{"formula": "Zr3S", "sg": "Cmcm", "case": "(010) slab, 15.0 Å thick layer", "xc": "PBEsol", "calculated electronic band gap [eV]": 0.00}
{"formula": "Y2Sc5InN8", "sg": "P4/mmm", "case": "neutral N vacancy (next to 1 In, 4 Sc and 1 Y), 32-atom supercell, referenced to the pure elements", "xc": "HSE06", "remark": "doubtful: it includes the strain energy of another functional's geometry", "ΔEf [eV]": 3.18}
{"formula": "Ti2Pt3", "sg": "Cmcm", "case": "(010) slab, 7.1 Å thick layer", "xc": "r²SCAN", "avg. NN distance rNN [Å]": 2.599, "z_max − z_min of the slab's atomic positions [Å]": 4.644, "smallest interatomic separation [Å]": 2.578}
{"formula": "Ca2AgIn8", "sg": "P4/mmm", "case": "neutral Ca vacancy, 33-atom supercell, referenced to the pure elements", "xc": "PBEsol", "ΔEf [eV]": 1.84}
{"formula": "3R β-CuCNS", "case": "Te substituting for N, substituted fraction x = 1/13", "xc": "vdW-DF2", "remark": "doubtful: it includes the strain energy of another functional's geometry", "substitution energy E_sub [eV]": 3.78}
{"formula": "V4Rh5", "sg": "I4/mmm", "xc": "PBEsol", "atomic volume [Å^3/atom]": 13.3}
{"formula": "Cs4RuO4", "sg": "I4/m", "case": "(100) surface, 4.3 Å film", "xc": "r²SCAN", "remark": "not the ground state", "surface energy σ [J m⁻²]": 0.36}
{"formula": "Hf3Zr3CN3", "sg": "P1", "case": "neutral Hf vacancy (site 3 of 3), 30-atom supercell, referenced to the pure elements", "xc": "r2SCAN+rVV10", "remark": "doubtful: it includes the strain energy of another functional's geometry", "ΔEf [eV]": 3.27}
{"formula": "Ru2Co3NiAl6", "sg": "Pmmm", "case": "Ga substituting for Al (next to 6 Al, 4 Co, 2 Ni and 2 Ru), substituted fraction x = 1/12", "xc": "PBEsol", "substitution energy E_sub [eV]": 0.54}
{"formula": "LaAsS", "sg": "Pnma", "case": "(010) slab, 7.9 Å thick layer", "xc": "r2SCAN+D3(BJ)-ATM", "E_vac − E_VBM [eV]": 4.40}
{"formula": "AgZn4", "sg": "C2/m", "xc": "PBEsol", "density of states within about 0.2 eV of the Fermi energy [states/eV per atom]": 0.274}
{"formula": "SnAs4S7", "sg": "Cm", "xc": "LDA", "remark": "doubtful: it includes the strain energy of another functional's geometry", "E_form [eV atom⁻¹]": -0.26}
{"formula": "Hf5Ru4Co", "sg": "P4/mmm", "case": "(110) slab, 4.5 Å thick layer", "xc": "PBEsol", "density of states within about 0.2 eV of the Fermi energy [states/eV per atom]": 0.649}
{"formula": "tetragonal Heusler FeRh2Sn", "case": "neutral Fe vacancy, periodic cell with 32 atoms", "xc": "r²SCAN", "remark": "doubtful: the average over energy may be far from the value at the Fermi level itself, and can even change the other way", "density of states within about 0.4 eV of the Fermi energy [states/eV per atom]": 0.403}
{"formula": "TiIr7", "sg": "Fm-3m", "case": "Au substituting for Ir (next to 10 Ir and 2 Ti), substituted fraction x = 1/28", "xc": "PET-OMat-S (machine-learned potential)", "substitution energy E_sub [eV]": 1.14}
{"formula": "RbNbS3", "sg": "Cmc2_1", "case": "(010) slab, 12.1 Å thick layer", "xc": "PBEsol", "remark": "doubtful: the cells may differ in a second way, such as a distortion that only some of them made, so their differences needn't come from the stated change", "calculated electronic band gap [eV]": 0.00}